DFT results

When Ga5PBi3Sb in R3m is calculated with PET-OMAD-S (machine-learned potential), the mean atomic volume is 29 A^3/atom. We ran HSE06 on BaZrF6 in Cmme (+3% biaxial strain in the (001) plane) and found that its theoretical smallest direct gap is 8.638 eV, its energy relative to the unstrained structure is 9.915 meV/atom and its mean in-plane stress σ∥ (positive = tensile) is 3.488 GPa. When KVCl6 in R-3 is calculated with r²SCAN, the ΔHf is -1.5 eV per atom. When TaMo8 in I4/mmm is calculated with HSE12, the mean atomic volume is 16 A^3/atom. We ran r²SCAN on LaHfNi in P4/nmm and found that its theoretical E_gap is 0.0 eV. When Co2Si (dicobalt silicide) in Fm-3m is calculated with LDA, the lowest zone-center optical phonon frequency (negative if imaginary) is 246.5 cm⁻¹. When InAlCl6 in C2 (+1% biaxial strain in the (001) plane, other dimensions held) is calculated with HSE06+D3, the theoretical E_gap is 5.2 eV. We ran PBEsol on CoPtF6 in R-3 (pressurized to 3 GPa) and found that its net magnetic moment μ is 0.4 μ_B/atom. We ran PBEsol on Ga2SiSe in I-42d and found that its lowest zone-center optical phonon frequency (negative if imaginary) is 67.11 cm⁻¹. We ran LDA on RbCl2F in P4/mmm (-0.5% [100] uniaxial strain) (remark: without LO-TO splitting) and found that its highest optical phonon frequency at Γ is 452 cm⁻¹. We ran LAK on BeCu2 in I4/mmm and found that its electronic DOS in a window of about ±0.2 eV centered on the Fermi energy is 0.258 states/eV per atom. When cubic spinel zinc gallium oxide (-1.5% [110] uniaxial strain) is calculated with HSE06, the theoretical smallest direct gap is 4.581 eV, the energy relative to the unstrained structure is 1.811 meV/atom and the σ_uniaxial (tensile > 0) is -3.754 GPa. We ran LDA on Sc2YAl2N5 in R3m and found that its ΔHf is -1.8 eV per atom. We ran r²SCAN on MgCd4Se5 in I-4m2 and found that its ΔHf is -0.9 eV per atom. When Al2PAs in P2_1/m is calculated with HSE06, the theoretical smallest direct gap is 1.022 eV. When Ga3BN2P2 in P-4m2 is calculated with AM05, the mean atomic volume is 13 A^3/atom.